| formula | case | functional | remark | quadrupole coupling C_Q of ¹¹⁵In [MHz] |
|---|---|---|---|---|
| InGaZnO4 (amorphous, low density, 5.24 g/cm³) | In atom (bonded to 6 O; 3.08 Å from the defect) at interstitial H (charge +1; as a hydroxyl; nearest metals Ga at 2.4 Å, Zn at 2.4 Å, In at 3.1 Å, Ga at 3.3 Å and Ga at 3.3 Å) | LAK on r²SCAN geometries | such values missed their lab check, which had only other elements; a learned potential made the glass | -198 |